Calculated properties

We ran PBEsol on Cd3Ni4Si3 [No. 6] (+1.6% equibiaxial strain in (100)) (remark: doubtful) and found that its energy relative to the unstrained structure is 4.660 meV atom⁻¹.
We ran SCAN on Si4C3Ge [No. 160] (remark: doubtful: it includes the strain energy of another functional's geometry) and found that its heat of formation is 0.04 eV per atom.
When Ti2PbCaO6 [No. 99] is calculated with mBJ, the theoretical energy gap is 2.75 eV.
When CoY2SrO5 [No. 71] (spins antiparallel between neighbouring (001) planes) is calculated with PBEsol, the magnetic moment per atom is 0.00 Bohr magnetons per atom.